First-principles data

PBEsol run on ZrTaNb2N4 [P4/mmm] finished: ΔH_f = -1.36 eV atom⁻¹
LDA (VWN) run on AuCu2Cl3 [P-3m1] finished: calculated electronic band gap = 0.00 eV
PBE run on ordered Cd1.5Zn1.5CSe [Cmm2] finished: density ρ = 6.226 g/cc, average distance from each atom to its closest neighbor = 2.284 Å, lattice parameter a = 7.416 Å, cell parameter along the b axis = 8.228 Å, c-axis length = 6.253 Å, avg. NN distance at the Se site (4 neighbors) = 2.697 Å
PW91 run on ordered CdS0.5Se0.5 [R-3m], in the Sn2SSe lattice finished: calculated electronic band gap = 0.00 eV
PBE run on Cu2AlGaSe4 [P-3m1] (remark: without LO-TO splitting) finished: maximum zone-center phonon frequency (no LO-TO splitting) = 358 1/cm
rev-vdW-DF2 run on CdSnO2 [Aem2] finished: hole effective mass (harmonic mean over directions) = 1.147 m₀
PBE+D3(BJ) run on InAuTe2 [P-6m2], in the AuGaTe2 lattice (remark: doubtful: the cells may differ in a second way, such as a distortion that only some of them made, so their differences needn't come from the stated change) finished: electronic density of states near the Fermi level (within about 0.4 eV) = 0.428 states/eV per atom
LDA run on AgAu [P-6m2] finished: lattice parameter a = 2.850 Å, c-axis length = 4.685 Å, density ρ = 15.36 g/cc, average distance from each atom to its closest neighbor = 2.850 Å
PBE run on InAgCs2Br3Cl3 [Cmmm] (remark: doubtful: it includes the strain energy of another functional's geometry) finished: energy relative to the Fmm2 ordering = 32.76 meV atom⁻¹
PBE run on Al2PtRh [P4/mmm], in the RhNiAl2 lattice finished: average distance from each atom to its closest neighbor = 2.545 Å, avg. NN distance at the Pt site (8 neighbors) = 2.582 Å
PBE run on zinc germanium dinitride (ZnGeN2) [P21/c] finished: lattice parameter a = 5.555 Å, cell parameter along the b axis = 6.453 Å, c-axis length = 5.529 Å, density ρ = 5.566 g/cc, average distance from each atom to its closest neighbor = 1.910 Å, interaxial angle β in the conventional cell = 91.29 deg
PBEsol run on TaTiC2 [P4/mmm], +2.4% uniaxial strain along [100], other dimensions held finished: average distance from each atom to its closest neighbor = 2.180 Å, d_min(Ti–first shell) = 2.180 Å, distance from Ti to its farthest first-shell neighbor = 2.219 Å
PBEsol run on Fe3Co2Ni7 [P-4m2], +2.4% biaxial strain in the (001) plane finished: magnetic moment per atom = 1.33 Bohr magnetons per atom
LDA run on RuBNP [P-6m2] (remark: doubtful: it relaxed to a cell whose proportions differ from the given one's by over 8%) finished: ΔH_f = 0.27 eV atom⁻¹
GFN1-xTB (tight binding) run on Si8C3Ge5 [Cm], +2.4% biaxial strain in the (001) plane, other dimensions held finished: electronic density of states near the Fermi level (within about 0.4 eV) = 0.151 states/eV per atom, total energy per atom referenced to zero strain = 15.40 meV atom⁻¹, avg. in-plane stress (+ = tension) = 5.008 GPa
r²SCAN run on AgC6 [P6/mmm] finished: electronic density of states near the Fermi level (within about 0.2 eV) = 0.119 states/eV per atom